Simulation summary

We ran SevenNet-0 (machine-learned potential) on a neutral vacancy on the Pb sublattice (site 2 of 2) in triclinic PbCd₂Te₃ [P1, triclinic] (36-atom host supercell, chemical potentials taken from the elemental phases) and found that its formation enthalpy is 1.03 eV.

We ran MACE-MPA-0 (machine-learned potential) on trigonal Y₂Pd₆In [P3̄m1, trigonal] and found that its formation enthalpy is -0.74 eV/atom.